DFT results

## monoclinic CoAuNa2O4 (No. 6), biaxially strained by +1% in the (100) plane
DFT-r2SCAN results
largest local magnetic moment (spin contribution): 1.680 μ_B